Computed values

- m-ZrO2, C_O, 4e Wyckoff site, (x, y, z) = (0.43, 0.17, 0.66): HSE06 (remark: further charges may be stable) charge-state transition level (+/0) referenced to the VBM 3.19 eV, charge-state transition level (+/0) under the CBM 2.07 eV, charge-state transition level (0/-) referenced to the VBM 3.23 eV, charge-state transition level (0/-) under the CBM 2.03 eV, charge-state transition level (-/2-) referenced to the VBM 3.34 eV, charge-state transition level (-/2-) under the CBM 1.92 eV
- CsAs2Se3 (space group Pnma, orthorhombic), Sb_Se, Wyckoff position 4c at (0.09, 0.25, 0.59): r2SCAN+rVV10 with HSE06 band edges charge-state transition level (2+/+) referenced to the VBM 0.39 eV, charge-state transition level (2+/+) under the CBM 1.68 eV, charge-state transition level (+/0) referenced to the VBM 0.79 eV, charge-state transition level (+/0) under the CBM 1.28 eV, charge-state transition level (0/-) referenced to the VBM 0.84 eV, charge-state transition level (0/-) under the CBM 1.23 eV